According to HSE06+SOC, electrons in TeSe3O9 (Cc) has a Seebeck coefficient (1e+18 cm⁻³ doping, 900 K) of -724 μV K⁻¹, a Seebeck coefficient (1e+19 cm⁻³ doping, 900 K) of -526 μV K⁻¹, a Seebeck coefficient (1e+20 cm⁻³ doping, 900 K) of -327 μV K⁻¹ and a Seebeck coefficient (1e+21 cm⁻³ doping, 900 K) of -128 μV K⁻¹.
At the HSE06+SOC level, hole carriers in BaAg2TiS4 (I222) shows a Seebeck coefficient (1e+18 cm⁻³ doping, 900 K) of 519 μV K⁻¹, a Seebeck coefficient (1e+19 cm⁻³ doping, 900 K) of 324 μV K⁻¹ and a Seebeck coefficient (1e+20 cm⁻³ doping, 900 K) of 147 μV K⁻¹.